Relaxed structures from a DFT study of the etch step (*O)SiF3 + HCl(g) + NH3(g) → *OH + NH3(g) + SiClF3(g) (HCl breaking the last Si-O back bond, with NH3 as the proton's relay; once the site has reacted with 2 HF) on α-cristobalite SiO2(101) with 4.9 single silanols per nm²

They can include metastable forms, forms that only their symmetry keeps from distorting, and reference structures, such as a clean host or a free molecule. Many lattices were held, and may come from another functional. Learned potentials proposed many of the starting structures, and made any amorphous part.

A slab (1 Cl, 3 F, 21 H, 1 N, 63 O and 32 Si atoms), relaxed in r2SCAN+rVV10 with the first 40 atoms held:
121
Lattice="12.8567 0 0 -2.0524 12.6918 0 0 0 25" pbc="T T F"
H 7.08 2.814 6
H 3.353 5.987 6
H -0.375 9.16 6
H 8.755 12.333 6
H 1.73 0.184 6.474
H 10.859 3.357 6.474
H 7.132 6.53 6.474
H 3.405 9.703 6.474
O 5.86 1.102 7.332
O 2.133 4.275 7.332
O 11.262 7.448 7.332
O 7.535 10.621 7.332
Si 6.589 2.542 7.355
Si 2.862 5.715 7.355
Si -0.866 8.888 7.355
Si 8.264 12.061 7.355
Si 2.254 0.295 7.843
O 9.267 0.518 7.774
Si 11.383 3.467 7.843
O 5.539 3.691 7.774
Si 7.656 6.64 7.843
O 1.812 6.864 7.774
Si 3.929 9.813 7.843
O 10.941 10.037 7.774
O 0 2.816 7.898
O 9.129 5.989 7.898
O 5.402 9.162 7.898
O 1.675 12.335 7.898
Si 5.232 0.017 8.345
O 2.383 1.84 8.29
Si 1.505 3.19 8.345
O 11.512 5.013 8.29
Si 10.634 6.363 8.345
O 7.785 8.186 8.29
Si 6.907 9.536 8.345
O 4.058 11.358 8.29
O 7.806 2.577 8.414
O 4.078 5.75 8.414
O 0.351 8.923 8.414
O 9.481 12.096 8.414
Si 9.106 1.718 8.844
Si 5.375 4.892 8.85
O 10.407 2.672 8.868
O 6.682 5.842 8.865
Si 1.654 8.067 8.851
O 2.953 9.028 8.862
Si 10.776 11.237 8.852
O -0.775 12.19 8.863
O 5.287 0.615 9.846
O 1.523 3.865 9.812
O 10.629 7.01 9.823
O 6.975 10.179 9.817
O 8.935 1.091 10.342
O 5.152 4.303 10.332
O 10.543 10.675 10.346
O 1.496 7.501 10.354
H 5.458 11.989 10.882
O 1.618 11.773 11.234
Si 4.558 0.439 11.282
O 0.116 2.269 11.303
Si 0.907 3.683 11.289
Si 10.024 6.94 11.315
O 5.541 8.579 11.344
Si 6.295 9.999 11.27
O 5.228 11.226 11.433
O 3.618 1.723 11.547
O 9.123 5.611 11.47
O -0.092 4.898 11.644
O 9.084 8.214 11.609
Si 9.505 1.514 11.804
Si 5.715 4.521 11.836
O 9.671 3.106 11.928
O 7.189 3.868 11.948
Si 2.016 7.763 11.87
Si 11.075 10.915 11.857
O -0.348 10.195 12.027
O 10.922 0.823 12.129
O 3.48 7.141 12.11
O 5.859 6.091 12.177
O 2.096 9.344 12.207
O -1.582 12.494 12.155
Si 8.688 4.334 12.342
Si 1.171 10.662 12.32
Si 12.486 1.16 12.374
O 2.097 3.703 12.382
O 11.251 6.94 12.363
Si 5.032 7.463 12.414
O 7.44 10.118 12.397
H 4.15 12.274 12.436
O 5.635 0.376 12.492
Si 3.4 2.812 12.729
O 4.694 3.773 12.846
Si -0.31 6.053 12.761
Si 8.761 9.272 12.801
O 8.425 0.976 12.887
O 0.976 7.024 12.855
O 10.024 10.284 12.91
O 1.322 11.363 13.785
O -0.168 1.729 13.892
O 8.815 4.504 13.939
O 5.218 8.003 13.924
O 3.019 2.054 14.122
H 0.761 1.826 14.159
O -0.577 5.353 14.199
H 6.121 8.157 14.238
O 8.366 8.557 14.191
Si 7.779 1.032 14.333
H 3.499 1.239 14.314
H 9.067 5.323 14.421
F 6.683 2.124 14.538
H 1.377 10.786 14.55
H 8.981 7.99 14.699
H 11.673 5.887 14.776
F 5.173 12.325 14.762
H 11.519 3.716 14.896
F 8.928 1.394 15.377
H 10.135 2.881 15.38
N 10.889 3.498 15.685
Cl 10.041 6.501 15.854
H 10.49 4.419 15.987
H 11.419 3.055 16.43

A slab (1 Cl, 3 F, 21 H, 1 N, 63 O and 32 Si atoms), relaxed in r2SCAN+rVV10 with the first 40 atoms held:
121
Lattice="12.8567 0 0 -2.0524 12.6918 0 0 0 25" pbc="T T F"
H 7.08 2.814 6
H 3.353 5.987 6
H -0.375 9.16 6
H 8.755 12.333 6
H 1.73 0.184 6.474
H 10.859 3.357 6.474
H 7.132 6.53 6.474
H 3.405 9.703 6.474
O 5.86 1.102 7.332
O 2.133 4.275 7.332
O 11.262 7.448 7.332
O 7.535 10.621 7.332
Si 6.589 2.542 7.355
Si 2.862 5.715 7.355
Si -0.866 8.888 7.355
Si 8.264 12.061 7.355
Si 2.254 0.295 7.843
O 9.267 0.518 7.774
Si 11.383 3.467 7.843
O 5.539 3.691 7.774
Si 7.656 6.64 7.843
O 1.812 6.864 7.774
Si 3.929 9.813 7.843
O 10.941 10.037 7.774
O 0 2.816 7.898
O 9.129 5.989 7.898
O 5.402 9.162 7.898
O 1.675 12.335 7.898
Si 5.232 0.017 8.345
O 2.383 1.84 8.29
Si 1.505 3.19 8.345
O 11.512 5.013 8.29
Si 10.634 6.363 8.345
O 7.785 8.186 8.29
Si 6.907 9.536 8.345
O 4.058 11.358 8.29
O 7.806 2.577 8.414
O 4.078 5.75 8.414
O 0.351 8.923 8.414
O 9.481 12.096 8.414
Si 5.372 4.895 8.838
Si 10.776 11.237 8.848
Si 9.108 1.723 8.855
O 10.408 2.679 8.863
O 6.683 5.839 8.864
Si 1.651 8.066 8.853
O 2.954 9.023 8.862
O -0.777 12.193 8.865
O 10.682 7.002 9.828
O 7.038 10.134 9.83
O 5.255 0.606 9.861
O 1.493 3.776 9.855
O 5.088 4.314 10.306
O 10.545 10.654 10.338
O 8.937 1.174 10.365
O 1.459 7.502 10.351
O 5.383 8.634 11.228
Si 6.285 9.958 11.237
O 1.523 11.815 11.241
Si 4.561 0.402 11.303
O -0.117 2.281 11.336
Si 0.837 3.604 11.322
O 9.212 5.433 11.318
Si 10.048 6.809 11.291
O 5.349 11.254 11.439
O 9.05 8.048 11.595
O -0.062 4.901 11.662
O 3.844 1.748 11.752
Si 5.62 4.638 11.796
H 5.812 12.055 11.804
Si 9.269 1.445 11.93
O 7.09 3.99 11.898
Si 1.942 7.808 11.872
Si 11.012 10.925 11.863
O 5.831 6.215 12.061
O 3.397 7.171 12.13
O 2.039 9.397 12.147
O -0.411 10.259 12.128
H 4.146 11.847 12.108
O -1.765 12.508 12.167
O 10.72 0.762 12.288
O 9.45 3.006 12.282
Si 8.58 4.367 12.349
Si 4.946 7.532 12.346
Si 12.296 1.167 12.421
O 1.984 3.455 12.444
O 11.185 6.815 12.431
O 7.393 9.947 12.423
Si 1.12 10.71 12.378
O 3.639 12.656 12.448
Si 8.754 9.128 12.748
O 8.151 0.669 12.777
O 4.525 4.064 12.825
Si -0.304 6.022 12.815
Si 3.436 2.868 12.861
O 0.898 7.09 12.867
O 9.934 10.23 12.865
F 6.293 2.141 13.49
O 8.681 5.031 13.837
O 5.192 8.093 13.842
H 8.292 12.273 13.824
Si 6.78 0.648 13.918
O 12.487 1.687 13.949
O 1.23 11.312 13.867
H 6.099 8.126 14.167
O 8.453 8.436 14.192
H 2.035 11.726 14.206
F 5.13 11.759 14.237
H 0.529 1.852 14.261
O 3.233 2.222 14.321
O -0.415 5.37 14.289
H 11.801 4.667 14.427
H 8.879 7.593 14.39
H 7.045 11.313 14.362
H 8.377 4.468 14.559
H 3.979 1.72 14.69
N 7.844 11.884 14.665
F 5.404 0.464 14.865
H 8.51 11.339 15.207
H 7.428 12.675 15.207
Cl 8.018 1.455 15.576

A slab (1 Cl, 3 F, 21 H, 1 N, 63 O and 32 Si atoms), relaxed in r2SCAN+rVV10 with the first 40 atoms held:
121
Lattice="12.8567 0 0 -2.0524 12.6918 0 0 0 25" pbc="T T F"
H 7.08 2.814 6
H 3.353 5.987 6
H -0.375 9.16 6
H 8.755 12.333 6
H 1.73 0.184 6.474
H 10.859 3.357 6.474
H 7.132 6.53 6.474
H 3.405 9.703 6.474
O 5.86 1.102 7.332
O 2.133 4.275 7.332
O 11.262 7.448 7.332
O 7.535 10.621 7.332
Si 6.589 2.542 7.355
Si 2.862 5.715 7.355
Si -0.866 8.888 7.355
Si 8.264 12.061 7.355
Si 2.254 0.295 7.843
O 9.267 0.518 7.774
Si 11.383 3.467 7.843
O 5.539 3.691 7.774
Si 7.656 6.64 7.843
O 1.812 6.864 7.774
Si 3.929 9.813 7.843
O 10.941 10.037 7.774
O 0 2.816 7.898
O 9.129 5.989 7.898
O 5.402 9.162 7.898
O 1.675 12.335 7.898
Si 5.232 0.017 8.345
O 2.383 1.84 8.29
Si 1.505 3.19 8.345
O 11.512 5.013 8.29
Si 10.634 6.363 8.345
O 7.785 8.186 8.29
Si 6.907 9.536 8.345
O 4.058 11.358 8.29
O 7.806 2.577 8.414
O 4.078 5.75 8.414
O 0.351 8.923 8.414
O 9.481 12.096 8.414
Si 5.379 4.895 8.844
Si 10.775 11.235 8.848
Si 9.11 1.725 8.861
O 10.41 2.679 8.861
O 6.681 5.848 8.862
Si 1.649 8.066 8.854
O 2.952 9.021 8.861
O -0.779 12.192 8.866
O 10.683 7.049 9.802
O 7.021 10.121 9.835
O 5.223 0.612 9.857
O 1.491 3.772 9.857
O 5.168 4.311 10.327
O 10.529 10.639 10.331
O 8.952 1.206 10.385
O 1.444 7.506 10.353
O 9.185 5.424 11.182
Si 9.982 6.826 11.227
O 5.264 8.724 11.247
Si 6.236 9.999 11.231
O 1.457 11.844 11.246
Si 4.513 0.421 11.294
O -0.132 2.283 11.341
Si 0.813 3.611 11.313
O 5.354 11.34 11.386
O 8.958 8.042 11.532
O -0.092 4.912 11.628
O 3.804 1.778 11.739
Si 5.612 4.705 11.834
H 5.812 12.129 11.782
Si 1.877 7.824 11.886
Si 10.955 10.908 11.866
Si 9.247 1.5 11.96
O 5.76 6.298 12.025
H 4.141 11.889 12.044
O 7.086 4.135 12.112
O 3.327 7.203 12.194
O 1.97 9.413 12.154
O -0.462 10.267 12.16
O -1.833 12.491 12.162
O 9.437 3.065 12.295
O 10.694 0.827 12.361
Si 12.284 1.178 12.44
Si 8.627 4.459 12.366
O 11.108 6.846 12.381
Si 4.874 7.6 12.361
O 7.332 9.946 12.426
Si 1.066 10.737 12.388
O 3.603 12.667 12.416
O 1.949 3.497 12.454
Si 8.684 9.095 12.72
O 8.109 0.727 12.781
Si 3.41 2.904 12.847
O 4.48 4.114 12.814
Si -0.401 6.034 12.758
O 9.871 10.193 12.846
O 0.817 7.086 12.86
F 6.197 2.131 13.49
O 8.875 5.219 13.793
Si 6.713 0.645 13.907
O 5.155 8.136 13.859
O 1.191 11.343 13.872
H 8.235 12.29 13.868
O -0.27 1.689 13.955
O 8.403 8.343 14.134
H 0.655 1.69 14.236
H 9.744 5.077 14.194
O -0.77 5.34 14.184
H 8.654 7.41 14.205
H 6.07 8.161 14.164
F 5.071 11.746 14.167
H 1.996 11.771 14.202
O 3.198 2.253 14.309
H 6.985 11.294 14.328
H -0.188 4.66 14.534
H 3.939 1.736 14.67
N 7.757 11.875 14.678
F 5.315 0.417 14.826
H 8.406 11.333 15.242
H 7.295 12.648 15.217
Cl 7.892 1.384 15.609

A slab (1 Cl, 3 F, 21 H, 1 N, 63 O and 32 Si atoms), relaxed in r2SCAN+rVV10 with the first 40 atoms held:
121
Lattice="12.8567 0 0 -2.0524 12.6918 0 0 0 25" pbc="T T F"
H 7.08 2.814 6
H 3.353 5.987 6
H -0.375 9.16 6
H 8.755 12.333 6
H 1.73 0.184 6.474
H 10.859 3.357 6.474
H 7.132 6.53 6.474
H 3.405 9.703 6.474
O 5.86 1.102 7.332
O 2.133 4.275 7.332
O 11.262 7.448 7.332
O 7.535 10.621 7.332
Si 6.589 2.542 7.355
Si 2.862 5.715 7.355
Si -0.866 8.888 7.355
Si 8.264 12.061 7.355
Si 2.254 0.295 7.843
O 9.267 0.518 7.774
Si 11.383 3.467 7.843
O 5.539 3.691 7.774
Si 7.656 6.64 7.843
O 1.812 6.864 7.774
Si 3.929 9.813 7.843
O 10.941 10.037 7.774
O 0 2.816 7.898
O 9.129 5.989 7.898
O 5.402 9.162 7.898
O 1.675 12.335 7.898
Si 5.232 0.017 8.345
O 2.383 1.84 8.29
Si 1.505 3.19 8.345
O 11.512 5.013 8.29
Si 10.634 6.363 8.345
O 7.785 8.186 8.29
Si 6.907 9.536 8.345
O 4.058 11.358 8.29
O 7.806 2.577 8.414
O 4.078 5.75 8.414
O 0.351 8.923 8.414
O 9.481 12.096 8.414
Si 1.65 8.063 8.85
Si 10.776 11.237 8.847
Si 9.106 1.721 8.85
O 10.411 2.675 8.865
Si 5.378 4.892 8.852
O 6.681 5.848 8.865
O 2.951 9.021 8.865
O -0.779 12.193 8.866
O 1.552 3.896 9.793
O 10.692 7.023 9.812
O 6.919 10.151 9.838
O 5.215 0.608 9.859
O 5.206 4.294 10.344
O 1.456 7.453 10.332
O 10.536 10.645 10.331
O 8.93 1.163 10.356
O 0.336 2.148 11.25
O 9.251 5.334 11.19
Si 10.021 6.754 11.245
O 1.546 11.688 11.173
Si 4.469 0.369 11.276
Si 0.956 3.641 11.26
O 5.414 8.56 11.286
Si 6.247 9.946 11.297
O 3.548 1.657 11.622
O -0.144 4.767 11.624
O 8.997 7.953 11.58
O 5.319 11.208 11.698
Si 9.55 1.376 11.834
O 11.059 0.812 11.944
Si 5.729 4.53 11.861
Si 1.95 7.688 11.858
Si 11.06 10.807 11.85
O -0.379 10.069 12.038
O 7.206 3.927 12.09
O 3.406 7.048 12.108
H 5.864 11.953 12.087
O 9.613 2.941 12.237
O 5.821 6.106 12.193
O 2.067 9.267 12.173
O -1.56 12.362 12.226
Si 12.592 1.093 12.317
Si 8.749 4.299 12.34
Si 1.132 10.582 12.297
O 2.134 3.764 12.357
O 11.165 6.771 12.386
Si 4.942 7.453 12.381
O 7.431 9.903 12.407
H 4.096 12.208 12.382
O 5.487 0.223 12.541
Si 3.391 2.82 12.743
Si -0.366 5.922 12.746
Si 8.752 9.049 12.741
O 8.665 0.475 12.846
O 4.72 3.731 12.846
O 0.9 6.919 12.825
O 9.981 10.109 12.843
H 9.227 0.081 13.615
O -0.118 1.694 13.829
O 8.967 5.002 13.8
O 1.216 11.218 13.788
O 5.108 8.028 13.887
H 2.043 11.664 13.999
H 9.875 4.97 14.138
H 0.795 1.734 14.159
O 2.945 2.192 14.18
O -0.73 5.238 14.182
H 6.007 8.179 14.204
O 8.47 8.324 14.171
H 8.747 7.404 14.267
H 8.841 11.575 14.269
F 6.797 1.968 14.521
H -0.22 4.468 14.453
H 3.532 1.563 14.613
N 8.194 12.204 14.742
F 4.944 12.041 14.756
H 10.814 0.24 15.167
Si 6.483 0.697 15.362
F 4.912 0.564 15.501
H 7.756 11.673 15.488
Cl 7.287 0.905 17.187

A slab (1 Cl, 3 F, 21 H, 1 N, 63 O and 32 Si atoms), relaxed in r2SCAN+rVV10 with the first 40 atoms held:
121
Lattice="12.8567 0 0 -2.0524 12.6918 0 0 0 25" pbc="T T F"
H 7.08 2.814 6
H 3.353 5.987 6
H -0.375 9.16 6
H 8.755 12.333 6
H 1.73 0.184 6.474
H 10.859 3.357 6.474
H 7.132 6.53 6.474
H 3.405 9.703 6.474
O 5.86 1.102 7.332
O 2.133 4.275 7.332
O 11.262 7.448 7.332
O 7.535 10.621 7.332
Si 6.589 2.542 7.355
Si 2.862 5.715 7.355
Si -0.866 8.888 7.355
Si 8.264 12.061 7.355
Si 2.254 0.295 7.843
O 9.267 0.518 7.774
Si 11.383 3.467 7.843
O 5.539 3.691 7.774
Si 7.656 6.64 7.843
O 1.812 6.864 7.774
Si 3.929 9.813 7.843
O 10.941 10.037 7.774
O 0 2.816 7.898
O 9.129 5.989 7.898
O 5.402 9.162 7.898
O 1.675 12.335 7.898
Si 5.232 0.017 8.345
O 2.383 1.84 8.29
Si 1.505 3.19 8.345
O 11.512 5.013 8.29
Si 10.634 6.363 8.345
O 7.785 8.186 8.29
Si 6.907 9.536 8.345
O 4.058 11.358 8.29
O 7.806 2.577 8.414
O 4.078 5.75 8.414
O 0.351 8.923 8.414
O 9.481 12.096 8.414
Si 9.105 1.718 8.849
Si 1.645 8.063 8.847
Si 10.781 11.239 8.842
O 10.408 2.67 8.868
Si 5.378 4.894 8.859
O 6.681 5.848 8.861
O 2.953 9.016 8.865
O -0.775 12.195 8.862
O 5.279 0.608 9.85
O 1.553 3.888 9.798
O 10.655 7.029 9.813
O 6.951 10.127 9.845
O 1.39 7.48 10.325
O 10.571 10.659 10.33
O 8.931 1.103 10.351
O 5.205 4.332 10.361
H 5.451 11.95 10.894
O 0.151 2.246 11.22
O 1.669 11.718 11.247
Si 4.538 0.43 11.282
Si 0.906 3.677 11.253
O 9.119 5.538 11.308
Si 9.997 6.891 11.276
Si 6.269 9.952 11.304
O 5.49 8.553 11.429
O 3.544 1.689 11.513
O 5.235 11.206 11.475
O -0.13 4.864 11.592
O 9.066 8.174 11.578
Si 9.538 1.487 11.81
Si 1.953 7.681 11.829
Si -1.738 10.919 11.827
Si 5.705 4.539 11.895
O 3.405 7.004 11.929
O 9.65 3.076 11.988
O -0.319 10.191 12.046
O 10.981 0.817 12.061
O 7.183 3.916 12.096
O -1.524 12.491 12.121
O 2.105 9.255 12.18
Si 12.539 1.159 12.32
Si 8.713 4.359 12.344
O 5.794 6.098 12.305
Si 1.22 10.596 12.33
O 2.066 3.697 12.38
O 11.179 6.859 12.379
Si 4.88 7.431 12.445
O 7.428 10.042 12.437
O 5.583 0.48 12.518
H 4.159 12.432 12.547
Si 3.364 2.782 12.701
Si -0.371 5.987 12.741
O 4.667 3.722 12.834
O 0.918 6.957 12.844
Si 8.803 9.246 12.761
O 8.538 0.842 12.915
O 10.032 10.304 12.855
O -0.097 1.736 13.827
O 1.372 11.2 13.836
O 8.919 4.802 13.882
O 4.713 7.98 13.936
H 0.831 1.775 14.113
O 2.97 2.031 14.098
H 9.81 5.036 14.173
O -0.746 5.286 14.162
O 8.765 8.533 14.211
H 3.506 1.268 14.345
Si 8.441 0.218 14.371
H -0.232 4.524 14.447
H 2.077 10.827 14.374
F 5.272 11.815 14.427
H 5.396 8.29 14.563
H 7.925 8.496 14.739
F 7.763 12.252 14.798
F 8.118 1.306 15.448
H 9.553 9.732 15.462
H 9.203 11.296 15.951
Cl 6.58 9.026 16.184
N 9.229 10.323 16.246
H 8.214 9.965 16.401
H 9.808 10.2 17.07

A slab (1 Cl, 3 F, 21 H, 1 N, 63 O and 32 Si atoms), relaxed in r2SCAN+rVV10 with the first 40 atoms held:
121
Lattice="12.8567 0 0 -2.0524 12.6918 0 0 0 25" pbc="T T F"
H 7.08 2.814 6
H 3.353 5.987 6
H -0.375 9.16 6
H 8.755 12.333 6
H 1.73 0.184 6.474
H 10.859 3.357 6.474
H 7.132 6.53 6.474
H 3.405 9.703 6.474
O 5.86 1.102 7.332
O 2.133 4.275 7.332
O 11.262 7.448 7.332
O 7.535 10.621 7.332
Si 6.589 2.542 7.355
Si 2.862 5.715 7.355
Si -0.866 8.888 7.355
Si 8.264 12.061 7.355
Si 2.254 0.295 7.843
O 9.267 0.518 7.774
Si 11.383 3.467 7.843
O 5.539 3.691 7.774
Si 7.656 6.64 7.843
O 1.812 6.864 7.774
Si 3.929 9.813 7.843
O 10.941 10.037 7.774
O 0 2.816 7.898
O 9.129 5.989 7.898
O 5.402 9.162 7.898
O 1.675 12.335 7.898
Si 5.232 0.017 8.345
O 2.383 1.84 8.29
Si 1.505 3.19 8.345
O 11.512 5.013 8.29
Si 10.634 6.363 8.345
O 7.785 8.186 8.29
Si 6.907 9.536 8.345
O 4.058 11.358 8.29
O 7.806 2.577 8.414
O 4.078 5.75 8.414
O 0.351 8.923 8.414
O 9.481 12.096 8.414
Si 1.647 8.065 8.849
Si 10.78 11.237 8.841
Si 9.106 1.718 8.85
O 10.409 2.667 8.867
Si 5.377 4.895 8.857
O 6.682 5.846 8.86
O 2.954 9.018 8.864
O -0.777 12.195 8.862
O 5.281 0.631 9.839
O 1.528 3.853 9.816
O 10.681 7.029 9.809
O 6.947 10.141 9.839
O 1.412 7.497 10.337
O 10.561 10.646 10.323
O 8.943 1.107 10.363
O 5.188 4.334 10.356
H 5.53 12.023 10.923
O 1.671 11.76 11.241
Si 4.557 0.459 11.279
O 0.051 2.311 11.31
Si 0.882 3.701 11.281
O 9.095 5.621 11.329
Si 10.02 6.939 11.272
Si 6.316 10.011 11.324
O 3.581 1.721 11.537
O 9.119 8.246 11.532
O 5.529 8.626 11.51
O 5.295 11.278 11.495
O -0.1 4.936 11.599
Si 9.496 1.565 11.825
Si 1.981 7.727 11.837
Si -1.742 10.932 11.812
O 9.671 3.155 11.899
Si 5.704 4.567 11.88
O 3.437 7.061 11.95
O 7.185 3.934 12.044
O -0.31 10.233 12.017
O -1.583 12.521 12.058
O 10.899 0.836 12.191
O 2.118 9.305 12.178
Si 8.705 4.405 12.313
O 5.813 6.128 12.263
Si 1.224 10.639 12.323
Si 12.484 1.169 12.366
O 2.053 3.694 12.397
O 11.191 6.895 12.382
O 7.514 10.144 12.406
O 5.639 0.459 12.487
Si 4.917 7.465 12.478
H 4.179 12.376 12.462
Si 3.374 2.814 12.722
O 4.661 3.778 12.837
Si -0.345 6.05 12.756
Si 8.831 9.252 12.764
O 8.432 1.045 12.937
O 0.946 7.017 12.86
O 10.059 10.327 12.878
O 1.367 11.268 13.817
O -0.122 1.621 13.908
O 8.883 4.743 13.879
H 8.276 12.063 13.909
O 4.782 7.93 13.999
O 2.994 2.064 14.12
O 8.691 8.447 14.136
H 0.808 1.705 14.173
H 9.733 5.067 14.201
O -0.711 5.362 14.181
Si 7.741 1.201 14.368
H 3.562 1.336 14.398
H 1.935 10.805 14.439
F 6.725 2.374 14.503
H 5.413 8.483 14.505
H -0.056 4.817 14.623
H 7.99 8.718 14.781
F 5.005 12.546 14.778
H 9.399 11.393 14.905
N 8.468 11.808 14.881
H 7.727 11.071 15.227
F 8.89 1.447 15.43
H 8.433 12.648 15.455
Cl 6.568 9.734 15.802

A slab (1 Cl, 3 F, 21 H, 1 N, 63 O and 32 Si atoms), relaxed in r2SCAN+rVV10 with the first 40 atoms held:
121
Lattice="12.8567 0 0 -2.0524 12.6918 0 0 0 25" pbc="T T F"
H 7.08 2.814 6
H 3.353 5.987 6
H -0.375 9.16 6
H 8.755 12.333 6
H 1.73 0.184 6.474
H 10.859 3.357 6.474
H 7.132 6.53 6.474
H 3.405 9.703 6.474
O 5.86 1.102 7.332
O 2.133 4.275 7.332
O 11.262 7.448 7.332
O 7.535 10.621 7.332
Si 6.589 2.542 7.355
Si 2.862 5.715 7.355
Si -0.866 8.888 7.355
Si 8.264 12.061 7.355
Si 2.254 0.295 7.843
O 9.267 0.518 7.774
Si 11.383 3.467 7.843
O 5.539 3.691 7.774
Si 7.656 6.64 7.843
O 1.812 6.864 7.774
Si 3.929 9.813 7.843
O 10.941 10.037 7.774
O 0 2.816 7.898
O 9.129 5.989 7.898
O 5.402 9.162 7.898
O 1.675 12.335 7.898
Si 5.232 0.017 8.345
O 2.383 1.84 8.29
Si 1.505 3.19 8.345
O 11.512 5.013 8.29
Si 10.634 6.363 8.345
O 7.785 8.186 8.29
Si 6.907 9.536 8.345
O 4.058 11.358 8.29
O 7.806 2.577 8.414
O 4.078 5.75 8.414
O 0.351 8.923 8.414
O 9.481 12.096 8.414
Si 9.102 1.721 8.844
Si 5.377 4.893 8.849
O 10.409 2.668 8.871
O 6.68 5.848 8.861
Si 1.651 8.065 8.853
O 2.955 9.02 8.862
Si 10.777 11.236 8.852
O -0.778 12.194 8.863
O 1.53 3.827 9.826
O 10.69 7.047 9.807
O 6.975 10.15 9.83
O 5.267 0.61 9.855
O 8.876 1.132 10.346
O 5.18 4.3 10.332
O 1.464 7.487 10.349
O 10.542 10.672 10.346
H 5.524 12.009 10.887
O 9.135 5.476 11.169
Si 10 6.838 11.243
O 1.582 11.726 11.166
Si 4.518 0.395 11.285
O 0.082 2.229 11.319
Si 0.904 3.628 11.295
O 5.441 8.596 11.341
Si 6.263 9.977 11.269
O 5.258 11.251 11.428
O 3.585 1.677 11.601
O -0.114 4.848 11.601
O 9.013 8.069 11.579
Si 9.449 1.49 11.824
Si 5.696 4.544 11.848
Si 1.953 7.755 11.874
Si 11.043 10.873 11.873
O 10.869 0.763 12.037
O 7.181 3.923 12.025
O 9.654 3.075 12.06
O 3.405 7.107 12.125
O -0.378 10.179 12.071
O 5.816 6.122 12.17
O 2.055 9.33 12.193
O -1.664 12.442 12.24
Si 8.704 4.376 12.27
Si 1.145 10.664 12.321
Si 12.414 1.12 12.37
O 2.065 3.636 12.41
O 11.138 6.763 12.39
Si 4.951 7.469 12.414
O 7.409 10.023 12.41
H 4.187 12.267 12.396
O 5.556 0.262 12.527
Si -0.348 5.973 12.74
Si 3.406 2.787 12.781
O 4.67 3.79 12.83
O 0.882 7.011 12.842
Si 8.727 9.148 12.752
O 8.377 0.914 12.887
O 9.983 10.16 12.867
O 8.896 4.992 13.764
O 1.23 11.334 13.79
O -0.236 1.618 13.909
O 5.111 8.015 13.923
H 2.007 11.868 13.998
O 3.269 2.119 14.243
H 12.35 2.51 14.158
H 9.706 4.777 14.24
O -0.575 5.191 14.158
O 8.39 8.415 14.162
H 8.763 7.542 14.333
H 5.995 8.158 14.28
Si 7.944 1.22 14.406
H 2.465 1.628 14.442
F 6.766 2.237 14.51
H 8.188 11.657 14.659
H -0.07 5.484 14.922
H 9.444 12.656 15.037
F 9.191 1.863 15.119
F 5.491 12.558 15.072
N 8.852 11.905 15.387
H 9.438 11.092 15.551
H 8.181 12.363 16.669
Cl 9.643 0.133 17.858

A slab (1 Cl, 3 F, 21 H, 1 N, 63 O and 32 Si atoms), relaxed in r2SCAN+rVV10 with the first 40 atoms held:
121
Lattice="12.8567 0 0 -2.0524 12.6918 0 0 0 25" pbc="T T F"
H 7.08 2.814 6
H 3.353 5.987 6
H -0.375 9.16 6
H 8.755 12.333 6
H 1.73 0.184 6.474
H 10.859 3.357 6.474
H 7.132 6.53 6.474
H 3.405 9.703 6.474
O 5.86 1.102 7.332
O 2.133 4.275 7.332
O 11.262 7.448 7.332
O 7.535 10.621 7.332
Si 6.589 2.542 7.355
Si 2.862 5.715 7.355
Si -0.866 8.888 7.355
Si 8.264 12.061 7.355
Si 2.254 0.295 7.843
O 9.267 0.518 7.774
Si 11.383 3.467 7.843
O 5.539 3.691 7.774
Si 7.656 6.64 7.843
O 1.812 6.864 7.774
Si 3.929 9.813 7.843
O 10.941 10.037 7.774
O 0 2.816 7.898
O 9.129 5.989 7.898
O 5.402 9.162 7.898
O 1.675 12.335 7.898
Si 5.232 0.017 8.345
O 2.383 1.84 8.29
Si 1.505 3.19 8.345
O 11.512 5.013 8.29
Si 10.634 6.363 8.345
O 7.785 8.186 8.29
Si 6.907 9.536 8.345
O 4.058 11.358 8.29
O 7.806 2.577 8.414
O 4.078 5.75 8.414
O 0.351 8.923 8.414
O 9.481 12.096 8.414
Si 9.106 1.717 8.845
Si 5.375 4.892 8.85
O 10.407 2.672 8.868
O 6.682 5.842 8.865
Si 1.655 8.067 8.851
O 2.953 9.028 8.862
Si 10.776 11.237 8.852
O -0.775 12.19 8.862
O 5.287 0.617 9.845
O 1.521 3.868 9.811
O 10.627 7.009 9.823
O 6.975 10.181 9.816
O 8.936 1.088 10.342
O 5.155 4.302 10.333
O 10.542 10.673 10.345
O 1.498 7.502 10.355
H 5.459 11.99 10.88
O 1.619 11.775 11.232
Si 4.558 0.441 11.282
O 0.12 2.272 11.303
Si 0.908 3.687 11.289
Si 10.023 6.944 11.316
O 5.545 8.581 11.346
Si 6.297 10.002 11.27
O 5.23 11.229 11.434
O 3.616 1.724 11.547
O 9.123 5.616 11.48
O -0.092 4.901 11.648
O 9.084 8.218 11.608
Si 9.509 1.515 11.802
Si 5.717 4.521 11.838
O 9.675 3.108 11.916
Si 2.02 7.767 11.87
Si 11.076 10.914 11.855
O 7.192 3.87 11.954
O -0.348 10.193 12.024
O 10.927 0.826 12.129
O 3.483 7.144 12.11
O -1.579 12.493 12.147
O 5.859 6.091 12.178
O 2.099 9.348 12.207
Si 8.693 4.332 12.345
Si 1.171 10.664 12.317
Si 12.491 1.16 12.373
O 2.101 3.711 12.379
O 11.254 6.949 12.359
Si 5.035 7.464 12.415
O 7.443 10.125 12.395
H 4.155 12.283 12.435
O 5.635 0.381 12.492
Si 3.399 2.814 12.728
O 4.696 3.771 12.847
Si -0.309 6.062 12.759
Si 8.762 9.275 12.801
O 8.43 0.984 12.89
O 0.98 7.028 12.856
O 10.028 10.285 12.911
O 1.317 11.369 13.781
O -0.155 1.723 13.891
O 8.835 4.486 13.942
O 5.223 8.003 13.926
O 3.009 2.059 14.121
H 0.777 1.82 14.151
O -0.582 5.37 14.202
H 6.126 8.159 14.238
O 8.364 8.56 14.19
Si 7.803 1.027 14.345
H 3.491 1.245 14.315
H 9.072 5.307 14.43
F 6.699 2.109 14.568
H 1.33 10.796 14.551
H 8.977 7.991 14.699
H 11.66 5.905 14.772
F 5.207 12.314 14.767
H 11.55 3.801 14.893
H 10.185 2.9 15.321
F 8.962 1.389 15.377
N 10.932 3.504 15.669
Cl 10.035 6.507 15.848
H 10.517 4.388 16.037
H 11.476 3.012 16.372
